{"formula": "orthorhombic LiGa₂", "sg": "Immm, #71", "xc": "r2SCAN", "calculated band gap [eV]": 0.00}
{"formula": "cubic ZrBi", "sg": "Pm3̄m, #221", "xc": "r2SCAN+rVV10", "share of sunlight that a flat surface absorbs [%]": 44, "plasmonic quality −ε1/ε2 at 532 nm": 0.00, "reflectance at 532 nm [%]": 51, "transmittance of daylight through a film 10 nm thick [%]": 21}
{"formula": "K2Mg(CO3)2", "sg": "R-3m", "xc": "HSE06", "calculated band gap [eV]": 6.18}
{"formula": "Ba2CuSi2P", "sg": "P3m1", "xc": "r2SCAN+rVV10", "volume [Å³ per atom]": 24.0}